compound; space group; system; theory; remark; me* [mₑ]
ordered PbS0.5Te0.5; #160; (0001) biaxial strain, ε∥ = +1%, ε⊥ = 0; DFT-r2SCAN; doubtful; 0.19